First-principles data

Compound  Space group  Theory  Result
Cr1 Mg2 N4 Zn1  #121  r²SCAN  Zn NQCC (absolute value) 14.4 MHz; frequency of the uppermost Zn NQR line 4.32 MHz; electric field gradient Vzz at Cr 1.86 ×10²¹ V/m²; EFG asymmetry (Cr) 0.00; Cr NQCC (absolute value) 6.74 MHz; frequency of the uppermost Cr NQR line 3.37 MHz
La1 O6 Rh1 Sr3  #167  r²SCAN  La NQCC (absolute value) 192 MHz; frequency of the uppermost La NQR line 41.1 MHz; electric field gradient Vzz at Rh 3.17 ×10²¹ V/m²; EFG asymmetry (Rh) 0.00; electric field gradient Vzz at O 8.80 ×10²¹ V/m²; EFG asymmetry (O) 0.25
RbKMg2P2  P4mm  r²SCAN+rVV10  K NQCC (absolute value) 0.769 MHz; frequency of the uppermost K NQR line 0.385 MHz; electric field gradient Vzz at Mg 0.74 ×10²¹ V/m²; EFG asymmetry (Mg) 0.18; Mg NQCC (absolute value) 3.54 MHz; frequency of the uppermost Mg NQR line 1.06 MHz
SrCoPdGe2  I-4m2  r²SCAN  Co NQCC (absolute value) 9.93 MHz; frequency of the uppermost Co NQR line 2.12 MHz; electric field gradient Vzz at Pd 2.50 ×10²¹ V/m²; EFG asymmetry (Pd) 0.02; Pd NQCC (absolute value) 39.9 MHz; frequency of the uppermost Pd NQR line 12.0 MHz
K2 Np1 S6 Zr2  #12  r²SCAN+rVV10  Zr NQCC (absolute value) 4.48 MHz; frequency of the uppermost Zr NQR line 1.32 MHz
Ir9 Ti2 Zn1  #123  r²SCAN  Zn NQCC (absolute value) 4.56 MHz; frequency of the uppermost Zn NQR line 1.37 MHz
Hf1 In3 Ir2 Ti2  #38  r²SCAN  Ti NQCC (absolute value) 30.3 MHz; frequency of the uppermost Ti NQR line 6.41 MHz
Cu1 Hf1 Pt1 Zr1  #38  r²SCAN  Zr NQCC (absolute value) 17.3 MHz; frequency of the uppermost Zr NQR line 4.97 MHz; electric field gradient Vzz at Cu 3.89 ×10²¹ V/m²; EFG asymmetry (Cu) 0.47; Cu NQCC (absolute value) 20.7 MHz; frequency of the uppermost Cu NQR line 10.7 MHz
Ca2InOsO6  P21/c  r²SCAN  In NQCC (absolute value) 45.9 MHz; frequency of the uppermost In NQR line 7.46 MHz
B4 La1 Ta1  #191  r²SCAN  Ta NQCC (absolute value) 307 MHz; frequency of the uppermost Ta NQR line 65.8 MHz; electric field gradient Vzz at B 0.22 ×10²¹ V/m²; EFG asymmetry (B) 0.00; B NQCC (absolute value) 0.215 MHz; frequency of the uppermost B NQR line 0.107 MHz
Cu1 Ni1  #59  r²SCAN  Cu NQCC (absolute value) 2.18 MHz; frequency of the uppermost Cu NQR line 1.09 MHz
N6 Sc3 Ta1 Zr2  #12  r²SCAN  Ta NQCC (absolute value) 238 MHz; frequency of the uppermost Ta NQR line 50.3 MHz
As2 Cu2 Ge1 Si1 Zr2  #115  r²SCAN  Ge NQCC (absolute value) 64.4 MHz; frequency of the uppermost Ge NQR line 10.7 MHz; electric field gradient Vzz at Si -5.87 ×10²¹ V/m²; EFG asymmetry (Si) 0.00; electric field gradient Vzz at As 9.64 ×10²¹ V/m²; EFG asymmetry (As) 0.00
Au1 Hf1 Pd1 Pt1  #119  r²SCAN  Pd NQCC (absolute value) 33.9 MHz; frequency of the uppermost Pd NQR line 10.2 MHz
La1 Pd1 Y1 Zn1  #38  r²SCAN  Zn NQCC (absolute value) 10.6 MHz; frequency of the uppermost Zn NQR line 3.16 MHz
NiPtO2  R-3m  r²SCAN+U  O NQCC (absolute value) 3.21 MHz; frequency of the uppermost O NQR line 0.964 MHz
C3 Hf1 N1 Zr3  #160  r²SCAN  N NQCC (absolute value) 0.420 MHz; frequency of the uppermost N NQR line 0.315 MHz
Cl4 Li1 Mn1  #2  r²SCAN+U+rVV10  Mn NQCC (absolute value) 5.74 MHz; frequency of the uppermost Mn NQR line 1.67 MHz
Ca3MgZn  Cmcm  r²SCAN  Zn NQCC (absolute value) 1.49 MHz; frequency of the uppermost Zn NQR line 0.448 MHz
As2 Cl1 Lu5 O10  #12  r²SCAN  Cl NQCC (absolute value) 8.81 MHz; frequency of the uppermost Cl NQR line 4.53 MHz
Bi1 Ni1 O6 Rh1  #102  r²SCAN+U  Ni NQCC (absolute value) 4.42 MHz; frequency of the uppermost Ni NQR line 2.25 MHz; electric field gradient Vzz at Rh 12.4 ×10²¹ V/m²; EFG asymmetry (Rh) 0.03
Cs1 Ge2 I7 Rb2  #12  r²SCAN+rVV10  Rb NQCC (absolute value) 3.68 MHz; frequency of the uppermost Rb NQR line 1.84 MHz; electric field gradient Vzz at Ge 1.21 ×10²¹ V/m²; EFG asymmetry (Ge) 0.51; Ge NQCC (absolute value) 5.72 MHz; frequency of the uppermost Ge NQR line 0.933 MHz
Ba1 Ga4 Pt3  #123  r²SCAN  Ga NQCC (absolute value) 9.60 MHz; frequency of the uppermost Ga NQR line 4.95 MHz
Ir6 Ru2 V1  #12  r²SCAN  Ru NQCC (absolute value) 21.1 MHz; frequency of the uppermost Ru NQR line 5.63 MHz